Simulation summary

MgRhCu<sub>2</sub> (I-4m2) by LDA+SOC -> density of states within about 0.2 eV of the Fermi level 0.474 states/eV per atom, mean Fermi velocity 4.894 10⁵ m/s
delafossite YCuO<sub>2</sub> (R-3m), under uniaxial strain of -2% in the [11-20] direction by r²SCAN+D3(BJ) -> energy relative to the unstrained cell 2.983 meV/atom, uniaxial stress, positive in tension -3.162 GPa
LaYTa<sub>2</sub>O<sub>8</sub> (P2) by r²SCAN+D3(BJ) -> hole mass (harmonic mean over directions) 2.114 m_e
Pb<sub>2</sub>GeSiTe<sub>8</sub> (C2/m) by r²SCAN+rVV10 -> volume 34.0 Å³ per atom